Calculated properties

an isolated Li⁰–Ti⁰ atom pair (state: lowest found, ratio: interaction energy / unscreened nuclear repulsion energy) was studied in scalar-relativistic r2SCAN (remark: not checked against measurements; r2SCAN's free Ti atom has a configuration that isn't the lowest in CCSD(T)), where its screening function at an interatomic distance of 1.8 Å equals 0.00153, its screening function at an interatomic distance of 2 Å equals 0.000136 and its screening function at an interatomic distance of 2.2 Å equals -0.000888.

Within PBEsol ΔSCF on r2SCAN+rVV10 geometries, a C atom (bonded to 3 H and Si; one of 3 alike) of intact adsorbed SiMe3(NMe2) on am-HfO₂ with a surface OH concentration of 6.7 per nm² (adsorbed at a surface density of 0.84 × 10¹⁴ per cm²) (remark: not checked against measurements; one small patch, and a learned potential made the glass) is found to have a C 1s BE shift referenced to C attached to 3 H and one Si in TMSDMA vapor of -0.71 eV.

the gas-phase reaction MoCl3(OiPr)2 → MoCl3(OiPr) + OiPr was studied in a collision-limit estimate on ωB97M(2)//PBE0-D3(BJ) (remark: not checked against measurements), where its log10 of an upper bound on the high-pressure rate constant in s⁻¹ at 200 °C equals -11.1, its log10 of an upper bound on the high-pressure rate constant in s⁻¹ at 300 °C equals -5.6 and its log10 of an upper bound on the high-pressure rate constant in s⁻¹ at 400 °C equals -1.7.

Within harmonic transition-state theory on RPBE//rev-vdW-DF2, the reaction CHCHCHCCHO* → CCHCHCCHO* + H* on Ir(111) is found to have a decadic logarithm of the forward rate coefficient in s⁻¹ at 200 °C of 9.0, a decadic logarithm of the forward rate coefficient in s⁻¹ at 300 °C of 9.8, a decadic logarithm of the forward rate coefficient in s⁻¹ at 400 °C of 10.4 and a log10 of the backward rate constant in site⁻¹ s⁻¹ at 300 °C and unit coverages of 9.0.

A Zn atom (bonded to 4 O; 3.77 Å from the defect) at an O vacancy (charge +2; the missing O was bonded to 3 In; nearest metals In at 2.3 Å, In at 2.4 Å, In at 3.0 Å, Ga at 3.5 Å and In at 3.6 Å) in low-density amorphous InGaZnO₄ (5.53 g/cm³) was studied in HSE06 on r2SCAN geometries (remark: such values missed their lab check; a learned potential made the glass; includes a lasting rearrangement of the glass; the sign means little, as η is near 1), where its zinc-67 quadrupolar coupling C_Q equals -25.4 MHz.

nitrogen substituting for oxygen in amorphous indium gallium zinc oxide (In:Ga:Zn = 10:1:1) was studied in r2SCAN (remark: a learned potential made the glass; not checked against measurements, and a related check on crystals missed; a single hole may be bound too weakly), where its transition energy E(+1/0), standard deviation over sites equals 0.33 eV, its transition energy E(0/-1), standard deviation over sites equals 0.43 eV, its site-to-site standard deviation of the charge transition level ε(+1/0) relative to the VBM equals 0.30 eV and its site-to-site standard deviation of the charge transition level ε(0/-1) relative to the VBM equals 0.46 eV.

CH2NH2 adsorbed on N-terminated ε-TaN(10-11) was studied in r2SCAN+rVV10//rev-vdW-DF2 (remark: the same calculation in rev-vdW-DF2 missed its lab check), where its formation energy taking CH₄(g), NH₃(g) and H₂(g) as reference states equals -0.64 eV.

Within LDA, AlN, layered hexagonal, buckling suppressed by constraint, Lu dopant on 16.7% of cation sites (-1% biaxial strain relative to the wurtzite phase's (0001) plane, one Al₄₀Lu₈N₄₈ SQS cell) (remark: not checked against measurements) is found to have an energy difference from the wurtzite film, E − E_film(wurtzite) of 422.9 meV per formula unit.

Within rev-vdW-DF2//r2SCAN+rVV10, the reaction Hf(NMe2)4 → Hf(NMe2)3* + NMe2* (Hf(NMe2)4 = tetrakis(dimethylamido)hafnium) at a full inhibitor layer of benzotriazole (bound by benzotriazole → C6H4N3* + ½ H2; 4.7 per nm²), less one molecule per cell, on bare Cu(111) (1.48 nm² cell) (remark: not checked against measurements; from a constrained structure, not a true saddle; the inhibitors move aside, over an unknown barrier) is found to have an apparent activation energy relative to the separated reactants of 2.47 eV and an activation energy Ea referenced to the adsorbed state of 3.00 eV.

Within DD-RSH-CAM, a potassium interstitial in zinc-blende InP [F4̄3m] is found to have a nearest-neighbor K-In distance (charge state +1) of 2.83 Å.

Within HSE06, a regular Si-O bond near the interface of amorphous SiO2 on amorphous InGaZnO4 (model 2) (0.8 Å into the amorphous SiO2 from interface 2, total charge 0, reaction: Si-O + H2 → Si-H + H-O) (remark: one path at one site in one model; an end point may not be fully relaxed; more than one step, with one saddle converged; not checked against measurements) is found to have a saddle-point energy relative to the neutral site and H₂ at infinite separation of 1.83 eV.

dissociative ionization of gas-phase CF₃CH=CHF by electron impact to give H⁺ + CF₃CCHF + 2e⁻ (parent molecule: (E)-1,3,3,3-tetrafluoropropene) was studied in r2SCAN-D4//ωB97X-D3(BJ), where its 0 K thermochemical threshold energy equals 18.36 eV.

Within scalar-relativistic PBE0, an isolated neutral Ru–Ru atom pair (energies in the center-of-mass system, collision at zero impact parameter, lowest state found) (remark: not checked against measurements) is found to have a r_min at 1 eV of 1.680 Å, a r_min at 3 eV of 1.616 Å, a r_min at 10 eV of 1.491 Å, a r_min at 30 eV of 1.330 Å, a r_min at 100 eV of 1.116 Å and a r_min at 300 eV of 0.907 Å.

The V_B–H complex in TiB₂ [P6/mmm] (H coordinated by 1 B, vacancy formation energy included, H referenced to gas-phase H₂ and removed B to elemental B) was studied in RPBE on rescaled r2SCAN geometries (remark: not checked against measurements), where its energy of solution ΔE_sol (ZPE not included) equals 3.03 eV and its dissolution energy with r2SCAN zero-point correction equals 3.09 eV.

A Zn atom (neighbours O at 1.90, 1.96, 1.97, 2.13 and 2.29 Å; nearest metal Ga at 3.16 Å) in amorphous Ga-Zn-O with Ga:Zn = 5:1 (melt-quench model no. 2, without defects) was studied in r2SCAN ΔSCF (remark: not checked against measurements; a learned potential made the glass), where its zinc 2p core-level binding energy minus its mean value in the film without defects equals -0.45 eV.

Within LAK on r2SCAN geometries, an O atom (bonded to 3 In and 1 Zn; 2.71 Å from the defect) at interstitial H (charge -1; as H on metal; nearest metals Zn at 1.9 Å, In at 1.9 Å, In at 2.1 Å, In at 3.2 Å and In at 3.3 Å) in a-InGaZnO (In:Ga:Zn = 2:2:1) (remark: such values missed their lab check; a learned potential made the glass; usually not the lowest form at this charge) is found to have a ¹⁷O NMR quadrupolar coupling parameter C_Q of 1.73 MHz.

The F-H complex (off-center substitutional F at the Al site, interstitial H) in Al [Fm3̄m] (108 atoms in the defect-free supercell) was studied in r2SCAN, where its F–H distance in the lowest-energy configuration found equals 2.56 Å.

Within r2SCAN ΔSCF on HSE06 geometries, a Si atom (bonded to 4 Si at 2.38 to 2.47 Å; 0.9 Å into the Si from the interface) in a stack of SiO₂ on (001) silicon (remark: atoms' shifts narrowly missed their lab check; one small model of the interface; the frozen core made Si's shifts 12% too large in test molecules) is found to have a Si 2p BE shift (reference: mean Si⁰ peak position inside the Si layer) of 0.32 eV.

the reaction Mo((CH3)3CN)2(N(CH3)2)2* → Mo((CH3)3CN)2(N(CH3)2)* + N(CH3)2* on Mo(110) precovered with 9.1 NH per nm² (1.75 nm² surface supercell) was studied in r2SCAN+rVV10//rev-vdW-DF2 (remark: the same calculation in rev-vdW-DF2 missed its lab check on clean surfaces' barriers; the layer rearranges into a higher form than its reference, and a lower one may exist), where its ETS relative to the gas-phase reactant equals -0.81 eV.

Within HISS, substitutional germanium adjacent to a single vacancy in C [Fd3̄m] (M_tot = 1 μ_B at q = -1, M_tot = 0 μ_B at q = -2) (remark: such values missed their lab check) is found to have a ΔE_rel at q = -1, initial geometry q = -2 of 0.06 eV, a Huang–Rhys factor S for relaxation in charge state -1 from the geometry of charge state -2 of 1.1, an effective phonon frequency ħΩ for charge state -1 in the -1/-2 configuration coordinate diagram of 56 meV, a ΔE_rel at q = -2, initial geometry q = -1 of 0.09 eV, a Huang–Rhys factor S for relaxation in charge state -2 from the geometry of charge state -1 of 1.3 and an effective phonon frequency ħΩ for charge state -2 in the -1/-2 configuration coordinate diagram of 71 meV.

the formation of CH₃C(C)(CH₂)NH₂* and H* from CH₃C(CH)(CH₂)NH₂* on the Mo/N-terminated β-Mo₂N(001) slab was studied in r2SCAN+rVV10//rev-vdW-DF2 (remark: the same calculation in rev-vdW-DF2 missed its lab check), where its forward activation barrier from the adsorbed reactant equals 0.34 eV.

Within HSE06, a dangling bond of Si3≡C• type near the SiO₂/4H-SiC(11̄00) interface (1.4 Å from interface 2, 4H-SiC side) (remark: one site in one model) is found to have a spin-only total magnetic moment of the supercell, charge state -1 of 0.00 Bohr magnetons, a shortest bond length of the C atom, to Si, charge state -1 of 1.793 Å and a net atomic charge on the C atom from IAO population analysis, charge state -1 of -1.20 e.

a tetragonal P4mm PbTiO₃(001) ferroelectric capacitor with Pt(001) electrodes under short-circuit boundary conditions (21 cation planes thick, ending in PbO, fcc Pt strained to fit the film, abrupt single-domain model) was studied in TASK on r2SCAN+rVV10 geometries (remark: the same calculation in HSE06 missed its lab check), where its n-type Schottky barrier with polarisation pointing away from the interface equals 1.55 eV, its electron Schottky barrier height with polarization pointing toward the interface equals 1.11 eV, its p-type Schottky barrier with polarisation pointing away from the interface equals 0.99 eV and its φBp at the interface where P points from the film into the electrode equals 1.43 eV.

Within r2SCAN + Boltzmann transport with a constant mean free path, LiIrIn₂ [Fm3̄m] (after r2SCAN structural relaxation) (remark: this method missed its lab check) is found to have an ordinary Hall effect (OHE) coefficient at 295 K (weak field, negative for electrons) of 0.713 ×10⁻¹⁰ m³/C.